With HSE06, we obtain for an O vacancy with added 2 H near the interface of amorphous HfO2 on amorphous In3GaZn2O8 (0.1 Å into the amorphous HfO2 from interface 1) (remark: one site in one model; a lower structure may be missing; the passivant doesn't stay bonded at the defect; a nearby site is lower; a lower state of another sort isn't counted; not checked against measurements) an Eb (positive = bound) vs. 2 isolated interstitial H atoms 5.6 Å into a-HfO2, EF at the VBM of a-In3GaZn2O8 of 0.28 eV, an energy gained by binding 2 separate interstitial H atoms from 5.6 Å into a-HfO2 (positive if bound), EF at the middle of the a-In3GaZn2O8 band gap of 0.28 eV and a binding energy (positive if bound) relative to 2 separate atoms of interstitial H 5.6 Å into the amorphous HfO2, Fermi level at the CBM of amorphous In3GaZn2O8 of 0.28 eV.